{"formula": "LaPd2SbP", "sg": "P4/nmm, tetragonal", "xc": "DFT-r2SCAN", "E_f [eV per atom]": -1.04}